Crystal, Space group, System, Functional, Result
rubidium manganese hydride Rb₃MnH₅, I4/mcm, "(101) surface plane, half a plane of H termination above H and Rb", r2SCAN, outer atoms move out from slab middle (H) -0.26 Å
Ca₂Pd₂Al intermetallic, C2/c, "(100) surface plane, Ca termination above Pd", r2SCAN, outer atoms move out from slab middle (Ca) 0.13 Å